Computed values

Formula, Space group, Case, Functional, Remark, Result
tungsten oxytetrafluoride, #79, self-trapped hole, r2SCAN+rVV10, -, trapping energy 1.14 eV; level above valence band 3.24 eV; distortion energy 2.10 eV; hopping barrier 0.67 eV
iron diselenide, #205, self-trapped hole, r2SCAN, no self-trapped carrier was found, trapping energy 0.00 eV